Calculated properties

## Ta₃P₆TeO₂₄ (space group No. 146)
hybrid DFT (HSE06) results
calculated Eg (direct): 0.94 eV

## HfTi₅C₆ (space group No. 12)
DFT (r2SCAN) results
Drude plasma energy ħΩ_p: 3.67 eV
root-mean-square Fermi velocity: 6.57 ×10⁵ m/s
interconnect figure of merit ρλ: 25.1 ×10⁻¹⁶ Ω m²
ωp,min: 3.62 eV
ωp,max: 3.75 eV
electrical resistivity times electron mean free path (ρ·λ) for transport along the best axis: 24.1 ×10⁻¹⁶ Ω m²